compound & symmetry & case & theory & result \\
\hline
ilmenite-type NiMnO$_3$ & - & (0001) biaxial strain, ε$_∥$ = +1.6%, ε$_⊥$ = 0 & GGA-PBEsol & average nearest-neighbor distance ⟨d$_{NN}$⟩ 1.905 Å; minimum distance from Mn to its nearest neighbors 1.888 Å; longest Mn–neighbour distance in the first coordination sphere 1.953 Å \\
ordered RuCo$_2$In$_{0.5}$Al$_{0.5}$ & R-3m, No. 166 & in the Fe$_2$Co$_4$InAl lattice & LDA & DOS within ~0.2 eV of E$_F$ 1.128 states/eV per atom; spin polarisation in the vicinity of the Fermi level -40.42 %; largest local spin magnetic moment μ$_{spin}$ 1.340 μ_B \\